Simulation summary

When La(OH)2F in P21/m is calculated with r²SCAN shifted to the HSE06 gap, the refractive index at long wavelengths is 1.68, the electronic permittivity is 2.81, the refractive index at 589 nm is 1.69, the birefringence at long wavelengths is 0.010, the birefringence at 589 nm is 0.013 and the Abbe number is 61. When monoclinic Fe5Ti3P4 in Pm, monoclinic is calculated with r2SCAN, the shear modulus is 108 GPa, the Young's modulus is 267 GPa, the Poisson ratio is 0.24, the density is 6.22 g/cm³, the hydrostatic bulk modulus is 171 GPa and the universal anisotropy index is 0.17. When trigonal NiV2O6 (nickel metavanadate) in P-31m, trigonal is calculated with r²SCAN+U shifted to the HSE06 gap, the refractive index at 589 nm (across c) is 3.43 and the refractive index at 589 nm (along c) is 3.00. We ran r²SCAN+rVV10 on monoclinic La4SrTe5 in C2/m, monoclinic and found that its absorption of a small sphere in water (400 to 700 nm) is 15 μm²/μm³ and its absorption of a small sphere in water (700 to 1350 nm) is 24 μm²/μm³. When Zr3RuCu in Cmcm is calculated with r2SCAN, the mean Bader basin volume (Zr) is 16.5 Å³, the mean Bader basin volume (Ru) is 24.7 Å³ and the mean Bader basin volume (Cu) is 17.5 Å³. When Mg11Pd4Pt9 in Cmmm is calculated with r2SCAN, the plasma frequency is 4.87 eV, the rms Fermi velocity is 8.06 ×10⁵ m/s, the resistivity times mean free path is 17.5 ×10⁻¹⁶ Ω m², the lowest plasma frequency is 3.93 eV, the highest plasma frequency is 6.19 eV and the resistivity times mean free path along best axis is 10.8 ×10⁻¹⁶ Ω m². When tetragonal CuIrTi6 in I4/mmm, tetragonal is calculated with r2SCAN, the unscreened plasma energy of free electrons is 2.99 eV, the least unscreened plasma energy over polarisations is 2.63 eV, the lowest plasmon is 16.79 eV, the plasmonic quality −ε1/ε2 at 633 nm is 0.17, the sunlight absorbed by an opaque piece is 39 % and the daylight through a 10 nm film is 22 %. We ran r2SCAN on orthorhombic LaGeSi in Imma, orthorhombic and found that its quadrupole coupling size (Ge) is 50.8 MHz, its highest NQR line (Ge) is 8.15 MHz, its field gradient Vzz (Si) is -3.12 ×10²¹ V/m² and its field gradient's asymmetry (Si) is 0.40. We ran r2SCAN on rhombohedral ZnP2N4 in R-3, rhombohedral and found that its gap slope with pressure is 25.2 meV/GPa, its calculated gap slope with log volume is -5.71 eV and its hydrostatic bulk modulus is 226 GPa. We ran r²SCAN shifted to the HSE06 gap on K2PrIO6 in Fm-3m and found that its onset of direct absorption at 10 per μm is 5.88 eV, its direct absorption at 589 nm is 0.00 per μm and its efficiency of an ideal solar cell 0.5 μm thick by direct absorption is 0.0 %. When orthorhombic AlZn2BaSi in Imm2, orthorhombic is calculated with r2SCAN, the elastic constant (C44) is 56.9 GPa, the elastic constant (C55) is 63.2 GPa and the elastic constant (C66) is 41.3 GPa. When trigonal InPt3Mg2 in P-3m1, trigonal is calculated with r2SCAN, the reflectance (450 nm) is 55 %, the reflectance (550 nm) is 54 %, the reflectance (633 nm) is 64 % and the reflectance (650 nm) is 65 %. We ran r2SCAN on rhombohedral Pt2Ti5C3 in R-3m, rhombohedral and found that its electrons per atom (filled shells, Ti 3d) is 2.8, its band centre from the Fermi level (filled shells, Ti 3d) is -2.86 eV, its electrons per atom (filled shells, Pt 5d) is 9.0, its band centre from the Fermi level (filled shells, Pt 5d) is -3.77 eV, its electrons per atom (filled shells, C 2p) is 3.4 and its band centre from the Fermi level (filled shells, C 2p) is -3.48 eV. When SrAg4Ga2 in P42/mnm is calculated with r2SCAN, the states at the Fermi level is 0.36 per eV per atom. We ran r2SCAN on orthorhombic Pt3PdMn2 in Pmc2_1, orthorhombic and found that its mean Bader charge (Mn) is 1.02 e, its mean Bader charge (Pd) is -0.30 e and its mean Bader charge (Pt) is -0.58 e. We ran r2SCAN on rhombohedral ReV4 in R-3m, rhombohedral and found that its mean Bader charge (V) is 0.50 e and its mean Bader charge (Re) is -1.99 e. When BaNiScS3 in Cmcm is calculated with r2SCAN, the net magnetic moment is 0.00 μB per atom. When orthorhombic InLa2Si2 in Pbam, orthorhombic is calculated with r2SCAN, the formation energy is -0.77 eV per atom. When orthorhombic Rh5RuHf6 in Cmmm, orthorhombic is calculated with r2SCAN, the permittivity at 633 nm (ε1) is -3.1 and the permittivity at 633 nm (ε2) is 8.9. We ran r2SCAN on monoclinic Sn3NiY3 in C2/m, monoclinic and found that its field gradient Vzz (Ni) is -2.26 ×10²¹ V/m², its field gradient's asymmetry (Ni) is 0.38, its quadrupole coupling size (Ni) is 8.87 MHz and its highest NQR line (Ni) is 4.54 MHz. We ran r2SCAN on tetragonal PdNi2Ti in P4/mmm, tetragonal and found that its unscreened plasma energy of free electrons is 2.58 eV, its least unscreened plasma energy over polarisations is 2.46 eV, its lowest plasmon is 11.06 eV, its plasmonic quality −ε1/ε2 at 633 nm is 0.01, its sunlight absorbed by an opaque piece is 35 % and its daylight through a 10 nm film is 8 %. When monoclinic MgNaRbO2 in C2/c, monoclinic is calculated with r²SCAN shifted to the HSE06 gap, the refractive index at 589 nm (along b) is 1.67, the refractive index at 589 nm (at 58° from c) is 1.69 and the refractive index at 589 nm (at 26° from a) is 1.70. We ran r²SCAN+U on rhombohedral BaCoSe2O8 in R-3, rhombohedral and found that its volume is 13.8 Å³ per atom. When monoclinic Pd4Ti3Sb4 in Pm, monoclinic is calculated with r2SCAN, the plasma frequency is 1.29 eV, the rms Fermi velocity is 2.10 ×10⁵ m/s, the resistivity times mean free path is 64.0 ×10⁻¹⁶ Ω m², the lowest plasma frequency is 1.11 eV, the highest plasma frequency is 1.46 eV and the resistivity times mean free path along best axis is 55.4 ×10⁻¹⁶ Ω m². We ran r2SCAN on rhombohedral Al2GaPd4La in R-3m, rhombohedral and found that its reflectance (450 nm) is 43 %, its reflectance (550 nm) is 58 %, its reflectance (633 nm) is 71 % and its reflectance (650 nm) is 72 %. We ran r2SCAN on iridium-193 Mössbauer spectra of orthorhombic Ir2W in Cmcm, orthorhombic and found that its mean isomer shift against Ir metal is 0.53 mm/s. We ran r2SCAN on hexagonal Sn2Sc6Si in P-62m, hexagonal and found that its volume is 22.7 Å³ per atom. When triclinic NpInNa2Cl8 in P-1, triclinic is calculated with r²SCAN+rVV10, the effective density of valence states at 300 K is 7.9e+20 per cm³, the distance to the next valence band of its spin is 0.13 eV and the distance to the valence top of the other spin is 2.51 eV. We ran r2SCAN on tetragonal ordered BaIn2Sn1.5Ge0.5 in P-4m2, tetragonal and found that its field gradient Vzz (Ba) is -0.82 ×10²¹ V/m², its field gradient's asymmetry (Ba) is 0.26, its quadrupole coupling size (Ba) is 4.68 MHz, its highest NQR line (Ba) is 2.37 MHz, its field gradient Vzz (Ge) is -10.3 ×10²¹ V/m² and its field gradient's asymmetry (Ge) is 0.00. We ran r2SCAN on tetragonal Cu2BaAs2 in P4/nmm, tetragonal and found that its electrons per atom (filled shells, As 4p) is 4.2 and its band centre from the Fermi level (filled shells, As 4p) is -2.99 eV. We ran r²SCAN+rVV10 on C11H18F3NO3 in P21/m and found that its electron mass (along b) is 33 m_e and its electron mass (at 4° from a) is 34 m_e. We ran r²SCAN + spin-orbit coupling on orthorhombic K2S3 (potassium trisulfide) in Cmc2_1, orthorhombic and found that its valence spin splitting is 3 meV and its conduction spin splitting is 0.00 meV.